{"formula": "LaCuZnGe2", "sg": "I-4m2", "xc": "DFT (PBEsol)", "volume [Å³ per atom]": 18}
{"formula": "In₂PAs", "sg": "#26", "xc": "DFT (r2SCAN)", "density [g/cm³]": 5.143, "mean distance to the nearest neighbour [Å]": 2.579, "lattice constant a [Å]": 4.240, "lattice constant b [Å]": 7.340, "lattice constant c [Å]": 6.961, "mean distance from the In site to its 4 nearest neighbours [Å]": 2.601}
{"formula": "Sr₃As₂O₈", "sg": "#166", "xc": "PBE0", "theoretical band gap [eV]": 6.9}
{"formula": "Y3LuCo4", "sg": "Cm", "xc": "DFT (r2SCAN)", "density [g/cm³]": 7.146, "mean distance to the nearest neighbour [Å]": 2.517, "lattice constant a [Å]": 8.187, "lattice constant b [Å]": 7.682, "lattice constant c [Å]": 5.407, "β of the conventional cell [°]": 112.2}
{"formula": "CdHg₃Zn₂Te₆ (cadmium mercury zinc telluride)", "sg": "#156", "xc": "PET-MAD-S 1.6 (machine-learned potential)", "formation energy [eV per atom]": -0.4}
{"formula": "AcTlTe₂ (actinium thallium telluride)", "sg": "#166", "xc": "hybrid DFT (HSE06)", "lattice constant a [Å]": 4.805, "lattice constant c [Å]": 24.44, "density [g/cm³]": 7.002, "mean distance to the nearest neighbour [Å]": 3.391, "mean distance from Ac to its 6 nearest neighbours [Å]": 3.337}
{"formula": "intermetallic Sc₂ZnAl₃", "sg": "#25", "xc": "MACE-MPA-0 (machine-learned potential)", "bulk modulus [GPa]": 77}
{"formula": "PbZnAsSb", "sg": "#9", "xc": "DFT (r2SCAN)", "mean distance from the Pb site to its 4 nearest neighbours [Å]": 2.825}
{"formula": "V₆SnSb (vanadium tin antimonide)", "sg": "#200", "xc": "DFT (PBEsol)", "lowest optical phonon at the zone centre (negative if imaginary) [cm⁻¹]": 104.1, "electron-phonon coupling constant λ": 0.679, "electrons' mean free path at 300 K [nm]": 2.077}
{"formula": "Ta₃TiC₂ (tantalum titanium carbide)", "sg": "#6", "xc": "DFT (r2SCAN)", "theoretical band gap [eV]": 0.0}
{"formula": "Ti6CuSn2", "sg": "P-62m", "xc": "HSEsol", "volume [Å³ per atom]": 17}
{"formula": "Al₂In₂N₃As", "sg": "#35", "case": "in the unit cell of Ga₂Al₂N₃As", "xc": "DFT (r2SCAN)", "remark": "without LO-TO splitting", "highest zone-center phonon [cm⁻¹]": 745}
{"formula": "VWN (vanadium tungsten nitride)", "sg": "#157", "xc": "PBEsol+DMFT", "largest lasting moment of a d shell in the paramagnet [μB]": 0.252, "largest instantaneous moment of a d shell [μB]": 1.821, "mass enhancement of the quasiparticles": 1.238}
{"formula": "HgZn₂Te₃ (mercury zinc telluride)", "sg": "#44", "xc": "GAM", "remark": "without LO-TO splitting", "highest zone-center phonon [cm⁻¹]": 144}
{"formula": "geikielite (magnesium titanate)", "case": "under uniaxial strain of -2.4% in the [11̄00] direction", "measured": "unstrained MgTiO3 (geikielite, R-3): a = 5.086 Å; unstrained MgTiO3 (hexagonal, R-3): density 4 g/cm³ (approximate)", "xc": "DFT (r2SCAN)", "lattice constant a [Å]": 4.975, "lattice constant c [Å]": 13.95, "density [g/cm³]": 3.940, "mean distance to the nearest neighbour [Å]": 1.891, "shortest distance from O to its first shell of neighbours [Å]": 1.851, "longest distance from O to its first shell of neighbours [Å]": 2.163}
{"formula": "intermetallic Ni₂Cu₃", "sg": "#12", "xc": "hybrid DFT (HSE06)", "formation energy [eV per atom]": 0.1}
{"formula": "Li2MgI4", "sg": "C2/m", "xc": "LC-ωPBE", "lowest optical phonon at the zone centre (negative if imaginary) [cm⁻¹]": 33.57}
{"formula": "ZrMoZn6", "sg": "P4/mmm", "xc": "hybrid DFT (HSE06)", "formation energy [eV per atom]": 0.1}
{"formula": "MgScCu", "sg": "Cmcm", "case": "on the lattice of MgScPt", "xc": "DFT (r2SCAN)", "density of states within about 0.2 eV of the Fermi level [states/eV per atom]": 0.643, "Drude plasma energy (mean over directions) [eV]": 4.494, "resistivity times mean free path, ρλ (mean over directions) [10⁻¹⁶ Ω m²]": 11.69}
{"formula": "Ca2Zn2SiGe", "sg": "P-6m2", "xc": "PET-OMAD-S (machine-learned potential)", "bulk modulus [GPa]": 54}
{"formula": "Mo₃ZrCN₃", "sg": "#156", "xc": "RPA@r2SCAN", "formation energy [eV per atom]": -0.6}
{"formula": "Al₂ZrO₅ (aluminum zirconium oxide)", "sg": "#63", "case": "under biaxial strain of -1% in the (001) plane", "xc": "rigid-ion Morse (force field)", "volume [Å³ per atom]": 11}
{"formula": "KO8", "sg": "F222", "xc": "DFT (PBEsol)", "density of states within about 0.2 eV of the Fermi level [states/eV per atom]": 0.409}
{"formula": "Ga₄Se₃S", "sg": "#186", "case": "under biaxial strain of +1.2% in the (0001) plane", "xc": "r2SCAN+D3(BJ)", "volume [Å³ per atom]": 24}